DFT results

Si(110) surface with H termination, reaction GaCl3(g) + H* → GaCl2* + HCl(g) (exchange with a surface group; the two bonds swap partners) at a surface Si atom, 1.25 nm² cell
functional: ωB97M-V//r2SCAN+rVV10 with a CCSD(T) cluster correction
remark: not checked against measurements; other bonds change too
reaction energy with both reactants and products at infinite separation: 0.23 eV
energy of the adsorbed products relative to the separated reactants, before desorption: 0.03 eV
desorption energy E_des (gaseous product): 0.20 eV

elementary step BH₂OC(CH₃)(CHC(CH₃)(O))(ads) → acac(ads) + BH₂(ads) on the Mo(111) surface, acac: acetylacetonate
functional: r2SCAN+rVV10//rev-vdW-DF2
remark: not checked against measurements
ΔrE for separately adsorbed species: -0.87 eV

the reaction WHOCl3* + H* → WOCl3* + H2* on W(110)
functional: optB88-vdW//rev-vdW-DF2
remark: this method puts whole depositions too far uphill
ΔrE for separately adsorbed species: 0.26 eV

reaction Rh(Cp)* + O* → Rh(cyclo[CCHCHCHCH])* + OH* on Rh(211)
functional: RPBE//rev-vdW-DF2
remark: this method puts whole depositions too far uphill
ΔrE for separately adsorbed species: 0.22 eV

amorphous SiO2 with 4.1 Si-CH3 per nm², etch step (*O)3Si(CH3) + H2O(g) → (*O)3Si(OH) + CH4(g) (H2O replacing CH3), at the Si that starts bonded to O at 1.61, O at 1.64, O at 1.66 and C at 1.84 Å, whose 1.84 Å bond breaks, 1.45 nm² cell
functional: r2SCAN+rVV10
remark: not checked against measurements; may include the release of crowding strain; one patch of a glass that a learned potential made; one site of one small amorphous model
E_rxn (non-interacting products minus non-interacting reactants): -1.25 eV
reaction energy before product desorption (relative to isolated reactants): -1.37 eV
desorption energy E_des of the volatile product: 0.12 eV

splitting of CH₃CH* into CH₃* and CH* on the CoSi₂(111) surface with silicon as the outermost layer
functional: r2SCAN+rVV10//rev-vdW-DF2
remark: not checked against measurements
ΔrE for separately adsorbed species: 0.49 eV

bare TiN(100), reaction Ru(tmm)(CO)3 → Ru(tmm)(CO)2* + CO* (Ru(tmm)(CO)3 = tricarbonyl(trimethylenemethane)ruthenium) at a full inhibitor layer of methanethiol (bound by MeSH → CH3S* + ½ H2; 6.2 per nm²), 1.78 nm² cell
functional: rev-vdW-DF2//r2SCAN+rVV10
remark: not checked against measurements
ΔE, separated reactants → adsorbed products: 1.14 eV

Al(CH₃)ClI* → Al(CH₃)Cl* + I* on the Al-terminated Al₃Ti(110) surface
functional: optB88-vdW//rev-vdW-DF2
remark: this method puts whole depositions too far uphill
ΔrE for separately adsorbed species: 0.06 eV

SiHF* → SiH* + F* on the Si-terminated Mo₃Si(110) surface
functional: RPBE//rev-vdW-DF2
remark: not checked against measurements
ΔrE for separately adsorbed species: 0.13 eV

Al(N(CH₃)₂)2* + TaBr₅* → Al(N(CH₃)₂)2Br* + TaBr₄* on the Al-terminated Al₃Ta(110) surface
functional: rev-vdW-DF2
remark: this method puts whole depositions too far uphill
ΔrE for separately adsorbed species: -1.76 eV

reaction N2* → 2 N* on Si-terminated TiSi(210) (axes b < c < a)
functional: rev-vdW-DF2
remark: not checked against measurements
ΔrE for separately adsorbed species: -1.74 eV

the reaction Al(Me-amd)Cl* → AlCl* + Me-amd* on Al/Rh-terminated RhAl(110), Me-amd: N,N'-dimethylacetamidinate
functional: optB88-vdW//rev-vdW-DF2
remark: this method puts whole depositions too far uphill
ΔrE for separately adsorbed species: 0.35 eV

CH₃O(ads) → HCHO(ads) + H(ads) on IrAl(110) with mixed Al/Ir termination
functional: RPBE//rev-vdW-DF2
remark: not checked against measurements
ΔrE for separately adsorbed species: 0.13 eV

CH₃CH_ads → CH₃C_ads + H_ads on silicon-terminated tetragonal MoSi₂(112)
functional: RPBE//rev-vdW-DF2
remark: not checked against measurements
ΔrE for separately adsorbed species: -0.27 eV

conversion of adsorbed C₂H₅ and adsorbed oxygen into adsorbed CH₃CH and adsorbed OH on Ru(0001)
functional: optB88-vdW//rev-vdW-DF2
remark: not checked against measurements
ΔrE for separately adsorbed species: 0.31 eV

reaction 2 NH2* → NH3* + NH* on Hf/N-terminated HfN(100)
functional: optB88-vdW//rev-vdW-DF2
remark: not checked against measurements; the program warned about an electronic state
ΔrE for separately adsorbed species: 1.06 eV

otherwise H-covered Si(001)-2×1, reaction GeH3* + H* → GeH2* + H2(g) (elimination from an adsorbed fragment; the group's H leaves with the other site's H) at the two atoms of one dimer (Ge-GeH3 and Ge-H), 2.36 nm² cell
functional: HSE06-D3(BJ)//r2SCAN+rVV10
remark: not checked against measurements; the path's product lies well above the lowest
ΔE to the non-interacting products (reaction energy): 2.24 eV
E_rxn, adsorbed final state, no desorption: 2.13 eV
desorption energy E_des (gaseous product): 0.10 eV

dissociation of adsorbed C₂H₂ into 2 adsorbed CH on Cu(111)
functional: r2SCAN+rVV10//rev-vdW-DF2
remark: not checked against measurements
ΔrE for separately adsorbed species: 1.86 eV

conversion of adsorbed H₂O and adsorbed iodine into adsorbed HI and adsorbed OH on Ni(111)
functional: RPBE//rev-vdW-DF2
remark: not checked against measurements
ΔrE for separately adsorbed species: 1.72 eV

CH₃OH* ⟶ CH₃O* + H* at the Si-terminated (011) facet of PtSi (lattice constants b < a < c)
functional: r2SCAN+rVV10//rev-vdW-DF2
remark: not checked against measurements
ΔrE for separately adsorbed species: -1.65 eV

bond cleavage in SiH₂Cl₂* yielding SiH₂Cl* and Cl* on the Ni/Si-terminated (111) facet of NiSi decorated with Si adatoms at 2.6 nm⁻², 1.16 nm² cell
functional: RPBE//rev-vdW-DF2
remark: not checked against measurements
ΔrE for separately adsorbed species: -0.70 eV

monolayer h-BN, etch step F2(g) → F (near the surface, with no covalent bond to it) + F (on 1 B) (F2 breaking its F-F bond), 1.35 nm² cell
functional: rev-vdW-DF2//r2SCAN+rVV10
remark: not checked against measurements; a structure isn't fully relaxed
E_rxn (product minus isolated reactants): -0.39 eV

CH₃CCH(a) → CH₂CCH(a) + H(a) on the Al-terminated (001) face of θ-CuAl₂
functional: optB88-vdW//rev-vdW-DF2
remark: not checked against measurements
ΔrE for separately adsorbed species: 0.11 eV

dissociation of an adsorbed C6 chain into 2 adsorbed CCC fragments on the Si-terminated TaSi₂(101̄2) surface, chain-C6: a chain of bare carbon atoms
functional: rev-vdW-DF2
remark: not checked against measurements; the surface itself rearranges
ΔrE for separately adsorbed species: -0.22 eV

the reaction Mo(NH)F* → MoF* + NH* on Mo/N-terminated β-Mo2N(001)
functional: optB88-vdW//rev-vdW-DF2
remark: this method puts whole depositions too far uphill
ΔrE for separately adsorbed species: 0.47 eV

amorphous HfO2 with 6.7 OH per nm², reaction O-H* + HfCp(NMe2)3 → O-Hf(C5H5)(NMe2)2* + HNMe2 (HfCp(NMe2)3 = (cyclopentadienyl)tris(dimethylamido)hafnium), 1.19 nm² cell
functional: optB88-vdW//r2SCAN+rVV10
remark: not checked against measurements; one patch of a glass that a learned potential made
ΔE, separated reactants → adsorbed products: -2.43 eV
reaction energy to the fully separated products, referenced to the separated reactants: -1.63 eV
overall reaction energy, separated reactants to separated products (annealed surface): -1.85 eV
desorption energy E_des of the gas-phase product: 0.79 eV

Si₂₈B₆P₄O₇₅ model of BPSG with three B and two P for every 14 Si, reaction B-O + NH3 → B-NH2 + H-O of one molecule with one B-O bond, at one 1.38 Å bond picked for a low transition state, with the attacked B bonded to 3 O, and the leaving O to 1 B and 1 P at an angle of 140° to the bond
functional: PBE0-D3(BJ) on r2SCAN+rVV10 geometries
remark: the same calculation in r2SCAN+rVV10 missed its lab check on reaction energies; the glass is a bond-switching model; other bonds change too
energy change on reaction, starting from the free gas and the gas-free glass (negative when favoured): -0.08 eV

CH₃NH₂_ads → CH₂NH₂_ads + H_ads on silicon-terminated tetragonal WSi₂(112)
functional: optB88-vdW//rev-vdW-DF2
remark: not checked against measurements
ΔrE for separately adsorbed species: -0.05 eV

amorphous Si3N4 with 4.3 NH2 and 4.3 NH per nm², reaction N-H* + Ru(cymene)(chd) → N-Ru(cymene)(chd·H)* (Ru(cymene)(chd) = (1,3-cyclohexadiene)(p-cymene)ruthenium), 1.16 nm² cell
functional: optB88-vdW//r2SCAN+rVV10
remark: not checked against measurements; its edge-sharing tetrahedra may be unusually reactive; one patch of a glass that a learned potential made; the slab has a lower form
ΔE, separated reactants → adsorbed products: -0.52 eV

hydroxylated m-ZrO₂(1̄11) surface (4.5 bridging OH/nm²), reaction O-H* + HfCpCl3 → O-HfCl3* + CpH (HfCpCl3 = trichloro(cyclopentadienyl)hafnium), 1.33 nm² cell
functional: r2SCAN+rVV10
remark: not checked against measurements
ΔE, separated reactants → adsorbed products: -2.23 eV
reaction energy to the fully separated products, referenced to the separated reactants: -1.74 eV
desorption energy E_des of the gas-phase product: 0.49 eV

disordered RuO₂ layer on Ru(0001), with 3.8 OH per nm² (a model of ruthenium's native oxide), reaction O-H* + MoOF4 → O-MoOF3* + HF, 1.57 nm² cell
functional: optB88-vdW//r2SCAN+rVV10
remark: not checked against measurements; its electronic state is in doubt; one patch of a glass that a learned potential made
ΔE, separated reactants → adsorbed products: -1.06 eV
reaction energy to the fully separated products, referenced to the separated reactants: -0.64 eV
overall reaction energy, separated reactants to separated products (annealed surface): -0.91 eV
desorption energy E_des of the gas-phase product: 0.42 eV

the reaction SiHF2* → SiF2* + H* on Co/Si-terminated CoSi(100)
functional: rev-vdW-DF2
remark: not checked against measurements
ΔrE for separately adsorbed species: 0.20 eV